Calculated properties

Tl₂TaCl₆ in No. 12 by r2SCAN+rVV10 → formation energy from the elements -1.46 eV/atom
Sc0.754Y0.246N in Fm-3m, random alloy by DFT-r2SCAN → formation energy from the elements -2.07 eV/atom
Ti4GeC3 in P63/mmc by DFT-r2SCAN → formation energy from the elements -0.96 eV/atom
cubic quadruple perovskite BiMn₇O₁₂ by DFT-r2SCAN → formation energy from the elements -1.96 eV/atom
YGe₁₋ₓSiₓ (x = 0.5) in No. 63, disordered solid solution by DFT-r2SCAN → formation energy from the elements -0.93 eV/atom
Mg₂VCl₆ in No. 12 by r2SCAN+U+rVV10 → formation energy from the elements -1.98 eV/atom
Sc0.5Mg0.5B2 in P6/mmm, random alloy by DFT-r2SCAN → formation energy from the elements -0.54 eV/atom
In₃TeSe₃ in No. 148 by r2SCAN+rVV10 → formation energy from the elements -0.50 eV/atom
LaCuₓAl₁₋ₓO₃ (x = 0.625) in No. 167, disordered solid solution by DFT-r2SCAN (remark: The cell didn't keep the structure that is given, since the atoms of one kind of site moved 0.09 Å together, so its values are those of a distorted form) → formation energy from the elements -2.75 eV/atom
AgTa₂S₄ in No. 164 by r2SCAN+rVV10 → formation energy from the elements -1.00 eV/atom
HfBi in No. 59 by r2SCAN+rVV10 → formation energy from the elements -0.26 eV/atom
Co(HSeO₃)₂·2H₂O in No. 14 by r2SCAN+U+rVV10 → formation energy from the elements -1.05 eV/atom